Computed values

Within DD-r2SCAN, Ru_Ge in argutite (GeO2) (spin state with total moment 2 μB for defect charge 0 and 1 μB for defect charge -1) (remark: such values missed their lab check) is found to have an emission width at 0 K (electron capture at charge 0) of 0.60 eV and an emission width at 0 K (hole capture at charge -1) of 0.60 eV.

Within r2SCAN+rVV10 with PBEsol's Born charges and ε∞, rutile TiO2 codoped with 1 Lu_Ti and 1 F_O per 16 f.u. (Cm symmetry, lowest in energy of the configurations tested, zero-stress cell, axes as in ideal rutile (a ≤ b), single domain at constant strain and 0 K) (remark: this method missed its lab check; the rutile cell can't hold a distortion that may lower it; the cell is polar, so this may be a frozen ferroelectric's response; undoped rutile TiO2 comes out much too soft) is found to have a permittivity between fields of ±1 MV/cm (along c) of 314, a polarization induced by 1 MV/cm (along c, in the stiffer sense) of 26.21 μC/cm², an energy density stored at 1 MV/cm (along c, in the stiffer sense) of 8.37 J/cm³, a polarization induced by 1 MV/cm (along c, in the softer sense) of 29.17 μC/cm² and an energy density stored at 1 MV/cm (along c, in the softer sense) of 9.73 J/cm³.